DFT results

r2SCAN+rVV10 predicts that the (21̄1̄5) facet of trigonal InGeS₃ (space group P3̄1m) (0.5 S (out of InGeS₃) termination above Ge₀.₅S₁.₅ (out of InGeS₃), InGe₀.₅S₁.₅ (out of InGeS₃), InGeS₂.₅ (out of InGeS₃) and InGeS₃, from the bulk band edges) has a CBM depth below vacuum of 5.46 eV.
DFT-r2SCAN predicts that the (001) surface of CuMn3(PO4)4 (space group Pm) (ending in O over P, O, 2 O and Mn) (remark: The work function lies outside the usual range, so it may be wrong) has a WF of 9.19 eV.